At the r²SCAN level, Ag10Au2AlSn3 intermetallic (P4mm, no. 99) (middle impurity pair) shows an E(pair) − E(isolated defects) of 0.110 eV. According to optPBE-vdW, In2Ta2CO7 (P-1) (close pair) (remark: doubtful: it includes the strain energy of another functional's geometry) has an E(pair) − E(isolated defects) of -5.040 eV.